First-principles data

* CaH2 (Fm-3m, No. 225), biaxially strained by -1% in the (001) plane: HSE06+BSE exciton binding energy (lowest direct state) 0.564 eV, n at 589 nm including e–h interaction 2.312
* Xe (Fm-3m, No. 225), initial structure: fcc: HSE06+BSE exciton binding energy (lowest direct state) 1.586 eV, lowest dipole-allowed exciton energy 5.798 eV, n at 589 nm including e–h interaction 1.600 [measured: Xe (solid, Fm-3m): exciton binding energy 1 eV (Γ(3/2) exciton series, VUV absorption exciton series), refractive index 1.443 (at 546.1 nm, solid at the triple point)]